Computed values

Task: estimate the DD-RSH-CAM result for Na on Si's site in 4H-SiC (P63mc) (on the 2a site with 4 C neighbours at a mean 1.88 Å).
Answer: (+/0) charge transition level above the VBM 0.63 eV, (+/0) charge transition level below the CBM 2.70 eV, (0/-) charge transition level above the VBM 1.63 eV, (0/-) charge transition level below the CBM 1.70 eV, (-/2-) charge transition level above the VBM 1.98 eV and (-/2-) charge transition level below the CBM 1.36 eV

Task: estimate the HSE06 result for Nb on Si's site in β-Si3N4 (P63/m) (in its lowest form at each charge) (remark: not checked against measurements).
Answer: (+/0) charge transition level above the VBM 2.56 eV, pressure dependence of the (+1/0) level above EV, d(ET − EV)/dP 9 meV/GPa and pressure coefficient of the depth of the (+1/0) charge transition level below the conduction band edge 4 meV/GPa

Task: estimate the HSE06 result for the (Ti_{Hf} + V_{O}) complex in orthorhombic HfO2 (Pca21) (lowest-energy configuration for each charge state) (remark: its two charges lie on unlike sites or axes; not checked against measurements).
Answer: (+/-) charge transition level above the VBM 4.23 eV, pressure dependence of the (+1/-1) level above EV, d(ET − EV)/dP 1 meV/GPa and pressure coefficient of the depth of the (+1/-1) charge transition level below the conduction band edge 8 meV/GPa

Q: What does DD-RSH-CAM give for the Ge_{As} defect in zinc blende AlAs (F-43m) (remark: this method missed its lab check)?
A: The (+/0) charge transition level above the VBM is 0.19 eV, the (+/0) charge transition level below the CBM is 2.04 eV, the (0/-) charge transition level above the VBM is 0.56 eV and the (0/-) charge transition level below the CBM is 1.68 eV.

Task: estimate the rev-vdW-DF2 result for Zn substituting for Sn in free-standing monolayer 1T-SnSe2 (remark: depends on the cell's size; the same atoms are lower as another defect; such values missed their lab check).
Answer: (+/0) charge transition level above the VBM 0.54 eV, (+/0) charge transition level below the CBM 0.17 eV and ε(+1/0) vs. vacuum -5.63 eV

Task: estimate the dielectric-dependent range-separated hybrid r2SCAN result for Ni on W's site in free-standing monolayer 2H-WS2 (remark: such values missed their lab check).
Answer: (+/0) charge transition level above the VBM 0.66 eV, (+/0) charge transition level below the CBM 2.27 eV, ε(+1/0) vs. vacuum -5.77 eV, (0/-) charge transition level above the VBM 1.66 eV, (0/-) charge transition level below the CBM 1.27 eV and ε(0/-1) vs. vacuum -4.77 eV

Q: What does DD-RSH-CAM give for the Ti_{Cd} defect in cadmoselite (CdSe) (remark: spin-orbit coupling matters here, and is left out; less sure for a partly filled d or f shell; this method missed its lab check)?
A: The (2+/+) charge transition level above the VBM is 0.34 eV, the (2+/+) charge transition level below the CBM is 1.77 eV, the (+/0) charge transition level above the VBM is 1.50 eV and the (+/0) charge transition level below the CBM is 0.60 eV.
As measured, CdSe (P63mc) has a defect level above the valence band of 1.69 eV (for Ti, donor (0/+), substitutional on cation site).

Q: What does DD-RSH-CAM give for the Re_{Ga} defect in rhombohedral ZnInGaO4 (R3m) (remark: spin-orbit coupling matters here, and is left out; less sure for a partly filled d or f shell; the host's gap may be too wide)?
A: The (4+/3+) charge transition level above the VBM is 1.22 eV, the (4+/3+) charge transition level below the CBM is 3.24 eV, the (3+/2+) charge transition level above the VBM is 1.81 eV, the (3+/2+) charge transition level below the CBM is 2.65 eV, the (2+/+) charge transition level above the VBM is 3.28 eV and the (2+/+) charge transition level below the CBM is 1.19 eV.